Computed values

At the SCAN level, Be3La2As2P2 (Amm2) (remark: doubtful: it includes the strain energy of another functional's geometry) shows an energy of mixing from Be3La2P4 and Be3La2As4 in the P-6m2 structure of 1.840 meV/atom.